{"compound": "Y5Ir3", "space_group": "P6_3/mcm, hexagonal", "method": "r2SCAN", "remark": "the structure isn't fully relaxed", "lattice constant a [Å]": 8.307, "lattice constant c [Å]": 6.258}
{"compound": "polar orthorhombic (Pca21) ZrO2 with Ga on 12.5% of the cation sites and compensating vacancies on 3.12% of the O sites", "system": "(111) film at +2% biaxial strain, one quasi-random Zr28Ga4O62 cell", "method": "PBEsol", "remark": "not checked against measurements; the polar phase is strongly distorted", "lattice constant a [Å]": 5.278, "lattice constant b [Å]": 5.049, "lattice constant c [Å]": 5.125}
{"compound": "neodymium-doped TiO2 anatase (2 Nd in place of titanium and 1 vacant oxygen site in 16 formula units)", "system": "lowest arrangement found, stress-free, space group P1, the ideal anatase cell's axes a ≤ b", "method": "PBEsol", "remark": "not checked against measurements", "lattice constant a [Å]": 3.783, "lattice constant b [Å]": 3.810, "lattice constant c [Å]": 10.183, "volume per formula unit [Å³]": 36.69, "largest deviation of a cell angle from 90° [degrees]": 0.1}
{"compound": "B2 CuZn", "method": "PBEsol", "lattice constant a [Å]": 2.9085, "measured": "a = 2.945 Å (CsCl type)"}
{"compound": "layered hexagonal (held flat) Al0.75Sc0.25N with P on 8.33% of the anion sites", "system": "stress-free, one quasi-random Al36Sc12P4N44 cell", "method": "r2SCAN+rVV10", "remark": "not checked against measurements", "lattice constant a [Å]": 3.441, "lattice constant c [Å]": 4.411}
{"compound": "Ruddlesden-Popper Sr3Ti2O7 with 1 K for Sr and 1 Ta for Ti in 2 formula units", "system": "lowest arrangement found, stress-free, space group Amm2, the ideal Ruddlesden-Popper cell's axes a ≤ b", "method": "r2SCAN+rVV10", "remark": "not checked against measurements", "lattice constant a [Å]": 3.915, "lattice constant b [Å]": 3.915, "lattice constant c [Å]": 20.513, "volume per formula unit [Å³]": 157.24, "mean bond angle at the anions that join octahedra [degrees]": 176.4}
{"compound": "polar orthorhombic (Pca21) HfO2 with Ba on 3.12% of the cation sites and compensating vacancies on 1.56% of the O sites", "system": "(001) film at +3% biaxial strain, one quasi-random Hf31BaO63 cell", "method": "r2SCAN+rVV10", "remark": "not checked against measurements", "lattice constant a [Å]": 5.410, "lattice constant b [Å]": 5.170, "lattice constant c [Å]": 4.997}
{"compound": "GaN, layered hexagonal, buckling suppressed by constraint, cation-site dopants Ca (25%) and Ti (25%)", "system": "stress-free, one quasi-random Ga24Ca12Ti12N48 cell", "method": "r2SCAN", "remark": "not checked against measurements", "lattice constant a [Å]": 3.537, "lattice constant c [Å]": 4.602}
{"compound": "δ′-Al3Li", "space_group": "Pm-3m", "method": "RPBE", "lattice constant a [Å]": 4.055, "measured": "a = 4.01 Å (δ' (L1_2), precipitate in Al-Li alloys)"}
{"compound": "layered hexagonal (held flat) AlN with Zn on 25% of the cation sites and Ti on 25% of the cation sites", "system": "stress-free, one quasi-random Al24Zn12Ti12N48 cell", "method": "r2SCAN+rVV10", "remark": "not checked against measurements", "lattice constant a [Å]": 3.371, "lattice constant c [Å]": 4.276}
{"compound": "hexagonal Pd2Si", "method": "r2SCAN", "lattice constant a [Å]": 6.4716, "lattice constant c [Å]": 3.501, "measured": "a = 6.528, c = 3.437 Å (Fe2P type (C22), Si-rich limit)"}
{"compound": "polar orthorhombic (Pca21) HfO2 with Sc on 12.5% of the cation sites and Ta on 12.5% of the cation sites", "system": "stress-free, one quasi-random Hf24Sc4Ta4O64 cell", "method": "r2SCAN", "remark": "not checked against measurements", "lattice constant a [Å]": 5.232, "lattice constant b [Å]": 5.005, "lattice constant c [Å]": 5.042}
{"compound": "polar orthorhombic (Pca21) HfO2 with La on 6.25% of the cation sites and Mo on 3.12% of the cation sites", "system": "stress-free, one quasi-random Hf29La2MoO64 cell", "method": "r2SCAN+rVV10", "remark": "not checked against measurements", "lattice constant a [Å]": 5.265, "lattice constant b [Å]": 5.062, "lattice constant c [Å]": 5.082}
{"compound": "Be/Sn co-doped zinc-blende GaN (16.7% Be and 16.7% Sn, as fractions of cation sites)", "system": "stress-free, one quasi-random Ga32Be8Sn8N48 cell", "method": "r2SCAN+rVV10", "remark": "not checked against measurements", "lattice constant a [Å]": 4.481}
{"compound": "wurtzite AlN with Mg on 16.7% of the cation sites and Si on 16.7% of the cation sites", "system": "(0001) film at -1% biaxial strain, one quasi-random Al32Mg8Si8N48 cell", "method": "PBEsol", "remark": "not checked against measurements", "lattice constant a [Å]": 3.095, "lattice constant c [Å]": 5.025}
{"compound": "layered hexagonal AlN alloyed with Gd (41.7% of the cation sublattice), flat layers imposed", "system": "stress-free, one quasi-random Al28Gd20N48 cell", "method": "LDA", "remark": "not checked against measurements", "lattice constant a [Å]": 3.583, "lattice constant c [Å]": 4.634}